DFT results

According to r²SCAN, Y8SiP3Se4 (R-3m, no. 166) has an electric field gradient (EFG) Vzz at silicon nuclei of 0.19 ×10²¹ V/m², an EFG asymmetry parameter η at the Si site of 0.00, an electric field gradient (EFG) Vzz at phosphorus nuclei of 0.49 ×10²¹ V/m² and an EFG asymmetry parameter η at the P site of 0.81.